DFT results

1. SrNiSb (space group C2/m): r2SCAN+rVV10 CIE 1976 lightness 69, CIE a* 1, CIELAB b* 7, chroma in the CIE L*a*b* colour space 7